DFT results

monoclinic SrGa<sub>2</sub>Br<sub>8</sub> [C2/m, #12]
functional: r2SCAN+rVV10
calculated band gap: 3.6 eV

tetragonal Y<sub>2</sub>MgPd<sub>2</sub> [P4/mbm, #127]
functional: r2SCAN
nearest-neighbour Pd–Pd distance: 2.85 angstrom
nearest-neighbour bond length d(Y–Pd): 2.87 angstrom
nearest-neighbour bond length d(Mg–Pd): 3.00 angstrom